| formula | case | functional | total magnetic moment in charge state +2 [Bohr magnetons] | total magnetic moment in charge state +1 [Bohr magnetons] | total magnetic moment in charge state -1 [Bohr magnetons] |
|---|---|---|---|---|---|
| monoclinic gallia | O–Ge complex (O_i–Ge_Ga) | HSE06 hybrid DFT | 1 | 0 | 0 |